Q: What does rev-vdW-DF2 give for an ordered monolayer of the phosphonic acid C7H9O3P (R-PO(OH)2 → RPO3H* + ½ H2, R = benzyl) on bare (110) surface of RuAl (surface density 3.99 molecules per nm², 2 in each cell) (remark: this kind of calculation missed its lab check; r2SCAN+rVV10's magnetism here may be an artefact; such tilts were far too large)?
A: The average inclination of the tails to the substrate normal is 33 °.

Q: What does rev-vdW-DF2 give for an ordered monolayer of the carboxylic acid C9H18O2 (R-COOH → RCOO* + ½ H2, R = octyl) on clean Ti(0001) (surface density 3.85 molecules per nm², 2 in each cell) (remark: this kind of calculation missed its lab check; r2SCAN+rVV10's magnetism here may be an artefact; such tilts were far too large; a carboxylate has bent over, and binds through its carbon too; without spin, though the layer may be magnetic)?
A: The average inclination of the tails to the substrate normal is 46 °.